We ran r2SCAN on Sb substituting for Pb in PbSe2 (I4/mcm) (1 in 8) and found that its unit-cell parameter a is 6.502 Å, its c-axis lattice parameter is 7.669 Å, its avg. dopant–NN distance (8 neighbors) is 3.098 Å and its change in average atomic volume is -0.979 %.